formula	space group	functional	remark	calculated surface electronic gap from a semilocal exchange-correlation functional [eV]
trigonal Ti₄In₂CO	P3̄m1, #164	a search for surface states (r2SCAN+rVV10, from the crystal's gap and with no slab)	with no slab calculated	0.00
CuGeAsSe	R3m	a search for surface states (r2SCAN, from the crystal's gap and with no slab)	with no slab calculated	0.00
tetragonal DyAgSe₂	I4₁md, #109	a search for surface states (r2SCAN)	a learned potential puts a cut that couldn't be used 0.10 J/m² lower; the crystal distorts in a learned potential; 4f levels left out	0.86